Computed values

We ran r2SCAN+rVV10 on a free-standing (100) film of 6 cation layers cut from monoclinic (P21/c) Hf0.5Zr0.5O2 (Hf and Zr in alternate planes, with 1 × (3 O replaced by 2 N) on each face per 27 Å² cell) (remark: not checked against measurements; the k-mesh can miss a band edge) and found that its Eea relative to the bulk conduction-band edge (mean of both sides) is 1.68 eV.
When a free-standing (111) film of 5 cation layers cut from polar orthorhombic (Pca21) HfO2 (polar axis c, with 1 × (OH⁻ added on the positive face and H⁺ added on the negative face) per 45 Å² cell) is calculated with r2SCAN+rVV10 (remark: not checked against measurements; sensitive to the arrangement of H; the k-mesh can miss a band edge), the χ (bulk CBM, P⁺ surface) is 2.03 eV and the depth of the bulk conduction band minimum below the vacuum level of the negative polar face is 1.55 eV.
When a free-standing (100) film of 6 cation layers cut from polar orthorhombic (Pca21) ZrO2 (polar axis c, with 2 HCl taken up on each face per 26 Å² cell) is calculated with one-shot HSE06 on r2SCAN+rVV10 orbitals and geometries (remark: not checked against measurements; sensitive to the arrangement of H; the k-mesh can miss a band edge), the Eea relative to the bulk conduction-band edge (mean of both sides) is 3.97 eV.